| compound | symmetry | functional | remark | energy of mixing from CuInS2 and CuInSe2 in the P-4m2 structure [meV/atom] |
|---|---|---|---|---|
| Cu$_{4}$In$_{4}$Se$_{5}$S$_{3}$ | No. 44 | r2SCAN+D3(BJ) | doubtful: it includes the strain energy of another functional's geometry | 5.377 |
| Cu$_{4}$In$_{4}$Se$_{7}$S | No. 44 | DFT-PBEsol | - | 2.766 |